First-principles data

Rb₂TcBr₄Cl₂ (I4/mmm); r2SCAN+rVV10; formation energy from the elements: -1.5 eV atom⁻¹
ordered Cs₀.₇₅K₀.₂₅EuMo₂O₈ (F222); DFT-r2SCAN; formation energy from the elements: -2.5 eV atom⁻¹